Computed values

| compound | space group | functional | remark | K/μ | vl [km/s] | transverse wave speed cT [km/s] | average speed of sound [km/s] | characteristic Debye temperature Θ [K] | minimum lattice thermal conductivity κ_min [W/mK] |
|---|---|---|---|---|---|---|---|---|---|
| La5P8Y3 | R-3m | r²SCAN+rVV10 | metallic, and in good metals electrons carry most of the heat | 1.54 | 5.59 | 3.30 | 3.66 | 368 | 0.78 |
| Ca3Cu2Zn4 | C2/m | r2SCAN | metallic, and in good metals electrons carry most of the heat | 2.86 | 4.04 | 1.97 | 2.21 | 241 | 0.59 |
| P4Sc3Zr | Cmmm | r2SCAN | metallic, and in good metals electrons carry most of the heat | 1.44 | 7.46 | 4.48 | 4.95 | 556 | 1.3 |
| Al4RhY | Cmcm | r2SCAN | metallic, and in good metals electrons carry most of the heat | 1.73 | 6.19 | 3.53 | 3.93 | 446 | 1.1 |